DFT-PBEsol gives Al3As2Sb (Imm2) ([100], [001] shear strain component = +3.38%) a computed E_gap of 0.98 eV.